Computed values

Compound	Case	Theory	Remark	Thermochemical threshold energy at 0 K [eV]
the gas-phase dissociative ionization e⁻ + In(allyl)Me → InMe⁺ + allyl + 2 e⁻	-	B2GP-PLYP-D3(BJ)//ωB97X-D3(BJ)	not checked against measurements	7.84
the gas-phase ion-pair formation e⁻ + Ga(O)Me → GaO⁻ + CH3⁺ + e⁻	-	ωB97M-V//ωB97X-D3(BJ)	not checked against measurements	10.10
the gas-phase dissociative ionization e⁻ + TiCl3(NCO) → TiCl3 + NCO⁺ + 2 e⁻	-	PBE0-D3(BJ)//ωB97X-D3(BJ)	not checked against measurements	15.70
electron-induced loss of a singly charged hydrogen cation from gas-phase AlHF2 leaving neutral AlF2 and 2 free electrons	-	B2GP-PLYP-D3(BJ)//ωB97X-D3(BJ)	not checked against measurements	17.14
the gas-phase dissociative electron attachment e⁻ + NiI(NH2) → NiI + NH2⁻	-	CCSD(T)//ωB97X-D3(BJ)	not checked against measurements	2.22
electron-induced heterolytic dissociation HfF4(PH3) → HfF4⁻ + PH3⁺ in the gas phase	-	ωB97M-V//ωB97X-D3(BJ)	not checked against measurements	9.86
the gas-phase dissociative electron attachment e⁻ + CH2(SiMe3)2 → CH2SiMe3⁻ + SiMe3	parent molecule: bis(trimethylsilyl)methane	ωB97M-V//ωB97X-D3(BJ)	not checked against measurements	3.16
gas-phase dissociative electron attachment e⁻ + Sn(OMe) → Sn + OCH3⁻	-	ωB97M-V//ωB97X-D3(BJ)	not checked against measurements; an atom's spin-orbit lowering may be too small	1.62
the gas-phase ion-pair formation e⁻ + WH2 → WH⁺ + H⁻ + e⁻	-	PBE0-D3(BJ)//ωB97X-D3(BJ)	not checked against measurements	10.29
gas-phase dissociative ionization e⁻ + AlMe2(vinyl) → AlMe(vinyl)⁺ + CH3 + 2 e⁻	-	PBE0-D3(BJ)//ωB97X-D3(BJ)	not checked against measurements	9.66
gas-phase dissociative electron attachment e⁻ + SiEtCl3 → SiEtCl2⁻ + Cl	-	r2SCAN-D4//ωB97X-D3(BJ)	not checked against measurements	2.70
the gas-phase dissociative ionization e⁻ + GeCl2(C2H4) → GeCl(C2H4) + Cl⁺ + 2 e⁻	-	r2SCAN-D4//ωB97X-D3(BJ)	not checked against measurements	16.53
gas-phase ion-pair formation e⁻ + LaMe2 → LaMe⁺ + CH3⁻ + e⁻	-	ωB97M-V//ωB97X-D3(BJ)	not checked against measurements	7.81
gas-phase ion-pair formation e⁻ + SiMe2(OiPr) → SiMe2⁻ + OiPr⁺ (rearranged) + e⁻	-	r2SCAN-D4//ωB97X-D3(BJ)	not checked against measurements	8.96
the gas-phase dissociative electron attachment e⁻ + ZrMe → Zr⁻ + CH3	-	PBE0-D3(BJ)//ωB97X-D3(BJ)	not checked against measurements; a ground state's spin is unsure; an atom's spin-orbit lowering may be too small	2.14
the gas-phase ion-pair formation e⁻ + Rh(OMe)3 → Rh(OMe)2⁻ (rearranged) + OCH3⁺ (rearranged) + e⁻	-	r2SCAN-D4//ωB97X-D3(BJ)	not checked against measurements	8.29
reaction MoSF3(g) + e⁻ → MoF3(g) + S⁻(g)	-	r2SCAN-D4//ωB97X-D3(BJ)	not checked against measurements	2.08
gas-phase ion-pair formation e⁻ + Si(vinyl)Cl3 → SiCl3⁻ + C2H3⁺ + e⁻	-	PBE0-D3(BJ)//ωB97X-D3(BJ)	not checked against measurements	10.04
electron-induced heterolytic dissociation CHF2CF2CHF2 → CHF2CF2⁻ + CHF2⁺ in the gas phase	parent molecule: 1,1,2,2,3,3-hexafluoropropane	B2GP-PLYP-D3(BJ)//ωB97X-D3(BJ)	not checked against measurements	11.01
the gas-phase dissociative electron attachment e⁻ + MoFCl3 → MoCl3 + F⁻	-	CCSD(T)//ωB97X-D3(BJ)	not checked against measurements	1.24
gas-phase ion-pair formation e⁻ + HfF3(NMe2) → HfF2(NMe2)⁺ + F⁻ + e⁻	-	B2GP-PLYP-D3(BJ)//ωB97X-D3(BJ)	not checked against measurements	10.32
electron-induced loss of a singly charged oxygen cation from gas-phase AsOBr leaving neutral AsBr and 2 free electrons	-	B2GP-PLYP-D3(BJ)//ωB97X-D3(BJ)	not checked against measurements	18.78
electron-impact cracking of GaCl3(C2H4) gas to GaCl2(C2H4)⁺ + Cl + 2e⁻	-	B2GP-PLYP-D3(BJ)//ωB97X-D3(BJ)	not checked against measurements	11.20
gas-phase ion-pair formation e⁻ + ZnEt(SiMe3) → ZnEt⁻ + SiMe3⁺ + e⁻	-	PBE0-D3(BJ)//ωB97X-D3(BJ)	not checked against measurements	8.24
gas-phase dissociative electron attachment e⁻ + BH2(NMe2) → BH(NMe2) + H⁻	-	PBE0-D3(BJ)//ωB97X-D3(BJ)	not checked against measurements	3.76
electron-impact ion-pair formation from gas-phase CF2 giving CF⁺ and F⁻	-	CCSD(T)//ωB97X-D3(BJ)	not checked against measurements	11.00
gas-phase ion-pair formation e⁻ + SiMe3I → SiMe3⁺ + I⁻ + e⁻	-	CCSD(T)//ωB97X-D3(BJ)	not checked against measurements	6.79
electron-impact ion-pair formation from gas-phase ReH4 giving ReH3⁺ and H⁻	-	PBE0-D3(BJ)//ωB97X-D3(BJ)	not checked against measurements	9.83
gas-phase dissociative ionization e⁻ + CrCp2 → CrCp + Cp⁺ + 2 e⁻	-	r2SCAN-D4//ωB97X-D3(BJ)	not checked against measurements	12.23
process LaBr(g) + e⁻ → La(g) + Br⁺(g) + 2e⁻	-	CCSD(T)//ωB97X-D3(BJ)	not checked against measurements; includes a large, rough spin-orbit shift; a ground state's spin is unsure; spin-contaminated; an atom's spin-orbit lowering may be too small	16.01
gas-phase dissociative ionization e⁻ + c-C4H2F6 → C4HF6⁺ (SMILES FC1(F)[CH]C(F)(F)C1(F)F) (rearranged) + H + 2 e⁻	parent molecule: 1,1,2,2,3,3-hexafluorocyclobutane	r2SCAN-D4//ωB97X-D3(BJ)	-	12.46
gas-phase dissociative ionization e⁻ + LaCl2(NHMe) → LaCl(NHMe) + Cl⁺ + 2 e⁻	-	r2SCAN-D4//ωB97X-D3(BJ)	not checked against measurements	18.40